PET-MAD-S 1.6+D3(BJ) (machine-learned potential) run on tetragonal CdZn2O3 (I-4m2, No. 119), +1.5% isotropic strain within the (001) plane finished: strain energy = 1.034 meV per atom, average of the two in-plane principal stresses (tension taken as positive) = 0.857 GPa